| Formula | Space group | System | Functional | Remark | Result |
|---|---|---|---|---|---|
| diamond cubic Si | Fd-3m | As on Si's site next to Se on Si's site, net spin 0 μB at charge +1 and 1 μB at charge 0 | HSE06 + one-dimensional multiphonon theory | from an extrapolated curve; other routes probably dominate; such values missed their lab check badly, and real capture can be far faster | direct multiphonon capture cross-section at 300 K (electron capture at charge +1) 1.7e-14 cm²; direct multiphonon capture cross-section at 150 K (electron capture at charge +1) 1.2e-14 cm²; direct multiphonon capture cross-section at 450 K (electron capture at charge +1) 1.9e-14 cm²; direct multiphonon capture coefficient at 300 K (electron capture at charge +1) 3.4e-07 cm³/s; activation energy of the capture cross-section near 300 K (electron capture at charge +1) 0.01 eV |
| AlAs | - | Sn on the Al site, charge state +1 | PBEsol (partly with r2SCAN force constants) + T-matrix | not checked against measurements; the defect's scattering is probably a little low; a weak resonance can come from the cell's size | resonant phonon-scattering frequency 1.9 THz |
| InGaZnO₄ quenched into the amorphous state at 3 K ps⁻¹ | - | In atom (neighbours O at 2.09, 2.11, 2.11, 2.16 and 2.39 Å; nearest metal Zn at 3.13 Å; 3.92 Å from the defect) at interstitial H (charge +1; as a hydroxyl; nearest metals Zn at 2.3 Å, Ga at 2.4 Å, Zn at 2.4 Å, In at 2.6 Å and Zn at 2.7 Å) | r2SCAN | not checked against measurements; a learned potential made the glass; without the cell's charged background, about 0.2 eV higher per unit of positive charge; with the core hole its sign may differ | initial-state In 1s binding-energy shift (relative to its element's mean in the defect-free film) 0.41 eV; initial-state In 1s binding-energy shift (relative to the same atom without the defect) 0.47 eV |
| oxygen vacancy in amorphous In–Ga–Zn–O (In:Ga:Zn = 1:1:2) | - | sample #1 (162 atoms), Fermi level at the CBM, relative to ½O₂ | HISS | a learned potential made the glass; not checked against measurements | formation energy at the most stable site (charge 0) 2.64 eV |
| TiSi | Pnma | bound B–vacancy pair, with the vacancy on the Ti site,, B next to 3 Si and 6 Ti, host Si displaced off the lattice sites, including the vacancy's formation, B taken from α-rhombohedral B, removed Ti referred to the pure element | r2SCAN | not checked against measurements | solution energy (without zero-point energy) 3.72 eV |
| decomposition of surface-bound IrF₆ to surface-bound IrF₅ and F on Ir(111) already carrying 9.7 F adatoms per nm² | - | supercell area of 1.03 nm² | harmonic transition-state theory on r2SCAN+rVV10//rev-vdW-DF2 | the same calculation in rev-vdW-DF2 missed its lab check on clean surfaces' barriers; may be too fast, as any rise to the separated fragments isn't counted | log10 of the forward rate constant in s⁻¹ (200 °C) 6.4; log10 of the forward rate constant in s⁻¹ (300 °C) 7.6; log10 of the forward rate constant in s⁻¹ (400 °C) 8.3; log10 of the reaction probability per collision from the gas (300 °C, if the layer doesn't block it) 0.0 |
| gas-phase reaction NbCl5(AsH3) → NbCl5 + AsH3 | - | - | a collision-limit estimate on PBE0-D3(BJ) | not checked against measurements | log10 of an upper bound on the high-pressure rate constant in s⁻¹ (200 °C) 12.6 |
| (2×1)-reconstructed Si₀.₅Ge₀.₅(100) surface with each dimer atom capped by a single hydrogen atom | - | reaction Si-H* + MoO2Cl2 → Si-MoO2Cl* + HCl (ligand exchange on a hydrogen-ended surface), 1.22 nm² supercell | transition-state theory on HSE06-D3(BJ)//r2SCAN+rVV10 | not checked against measurements; one random arrangement of the alloy | log10 of the rate of crossing the barrier in s⁻¹ (from the gas at 1 Torr, per free site, 100 °C) -6.2; log10 of the rate of crossing the barrier in s⁻¹ (from the gas at 1 Torr, per free site, 200 °C) -4.6; log10 of the rate of crossing the barrier in s⁻¹ (from the gas at 1 Torr, per free site, 300 °C) -3.6; log10 of the rate of crossing the barrier in s⁻¹ (from the gas at 1 Torr, per free site, 400 °C) -2.8; log10 of the rate constant of crossing the barrier in s⁻¹ (from the adsorbed state, 100 °C) -2.5; log10 of the rate constant of crossing the barrier in s⁻¹ (from the adsorbed state, 200 °C) 0.8 |